Computed values

At the r2SCAN meta-GGA level, Mg2CdZnTe4 (Pmm2) (+2.25% shear strain between [010] and [100]) shows a nearest-neighbor distance averaged over all atoms of 2.732 Å, a shortest Te–X distance (X in the first shell) of 2.662 Å and a maximum first-shell bond length around tellurium of 2.844 Å.
According to HSE06+D3, Bi2Se2IBr (Pm) (+0.8% uniaxial strain along [001]) has a maximum first-shell bond length around iodine of 3.317 Å and an average transverse strain of -0.301 %.